{"compound": "Ga5Al3P8", "space_group": "Pm", "method": "hybrid DFT (HSE06)", "calculated widest gap near the Fermi level [eV]": 2.237, "calculated gap between filled and empty levels [eV]": 2.237}